Calculated properties

Al4CO4 (space group No. 36); a calculation of effective masses (r2SCAN on HSE06's structure, without spin-orbit coupling); ⟨mh*⟩: 9.24 m_e; electron effective mass for density of states calculations: 0.40 m_e; smallest principal value of the conduction-band effective mass tensor: 0.40 m_e; heaviest principal electron mass: 0.41 m_e; energy separation to the next conduction band at the CBM: 1.82 eV; hole density-of-states effective mass: 19.73 m_e
KMgBi (space group P4/nmm); r2SCAN+rVV10, averaged at 300 K; ⟨mh*⟩: 0.53 m_e
Ca3SnS4 (space group No. 221); a calculation of effective masses (r2SCAN on HSE06's structure, without spin-orbit coupling); ⟨mh*⟩: 0.03 m_e; electron effective mass for density of states calculations: 0.69 m_e; smallest principal value of the conduction-band effective mass tensor: 0.24 m_e; heaviest principal electron mass: 0.24 m_e; energy separation to the next conduction band at the CBM: 0.00 eV; hole density-of-states effective mass: 0.03 m_e
NaSnP (space group No. 186); r2SCAN, averaged at 300 K; ⟨mh*⟩: 0.485 m_e